[PET-OMat-S (machine-learned potential)] HgCu₂GeS₂Te₂ in Fmm2, #42, biaxially strained by -1.6% in the (010) plane: energy relative to the unstrained cell = 4.054 meV/atom, mean in-plane stress, positive in tension = -1.624 GPa
[r2SCAN] PoO₂ in Fm3̄m, #225, biaxially strained by +1% in the (001) plane: energy relative to the unstrained cell = 3.325 meV/atom, mean in-plane stress, positive in tension = 3.891 GPa
[r²SCAN+D3(BJ)] ordered ZnSn₀.₅Si₀.₅N₂ in I4̄, #82, biaxially strained by -2% in the (001) plane: energy relative to the unstrained cell = 6.839 meV/atom, mean in-plane stress, positive in tension = -4.825 GPa
[r2SCAN] GeO2 in Ima2, -1% uniaxial strain along [100]: energy relative to the unstrained cell = 0.273 meV/atom, uniaxial stress, positive in tension = -0.440 GPa
[r2SCAN] monoclinic MoZnO₄, biaxially strained by -4.5% in the (100) plane: energy relative to the unstrained cell = 35.68 meV/atom, mean in-plane stress, positive in tension = -12.08 GPa
[CHGNet 0.3.0 (machine-learned potential)] Co₄Ca₂B₄ON in Cmmm, #65, +2.4% strain applied along the [100] axis: energy relative to the unstrained cell = 2.363 meV/atom, uniaxial stress, positive in tension = 3.004 GPa
[MACE-MPA-0+D3(BJ) (machine-learned potential)] ordered ScSi₀.₅Ge₀.₅Se₃ in R3, #146, biaxially strained by -1.5% in the (0001) plane: energy relative to the unstrained cell = 3.894 meV/atom, mean in-plane stress, positive in tension = -1.811 GPa
[PBEsol] ZrGeO₄ in Cmmm, #65, biaxially strained by +0.75% in the (001) plane: energy relative to the unstrained cell = 1.221 meV/atom, mean in-plane stress, positive in tension = 2.692 GPa
[WC] MgZn3Se3Te in P3m1, +1% biaxial strain in the (11-20) plane: energy relative to the unstrained cell = 1.365 meV/atom, mean in-plane stress, positive in tension = 0.962 GPa
[GFN1-xTB (tight binding)] ordered Sn₀.₂₅Si₀.₃₇₅Ge₀.₃₇₅ in Pm, #6, uniaxial ε_[001] = +2%, ε⊥ = 0: energy relative to the unstrained cell = 3.563 meV/atom, uniaxial stress, positive in tension = 2.238 GPa
[PBEsol] wurtzite GaN in P6₃mc, #186, biaxially strained by +1% in the (112̄0) plane: energy relative to the unstrained cell = 2.716 meV/atom, mean in-plane stress, positive in tension = 3.802 GPa
[PBEsol] CuNa₄KO₂Se in P4/mmm, #123, -1.5% strain applied along the [001] axis: energy relative to the unstrained cell = 1.268 meV/atom, uniaxial stress, positive in tension = -1.349 GPa